Computed values

With hybrid DFT (HSE06), we obtain for a Ge dangling bond (backed by two Si and one Ge) with added NH2 near the interface of SiO2 on relaxed Si0.5Ge0.5(001) (Si₀.₅Ge₀.₅ side of interface 1, d = 0.9 Å) (remark: one site in one model; the site was built around H, so may be tight; a lower structure may be missing; not checked against measurements) a binding energy (positive if bound) relative to a free NH2 radical (charge 0 before and after) of 3.10 eV, a binding energy (positive if bound) relative to a free NH2 radical (Fermi level at the VBM of Si0.5Ge0.5) of 3.10 eV, a binding energy (positive if bound) relative to a free NH2 radical (Fermi level at mid-gap of Si0.5Ge0.5) of 2.94 eV and a binding energy (positive if bound) relative to a free NH2 radical (Fermi level at the CBM of Si0.5Ge0.5) of 2.48 eV.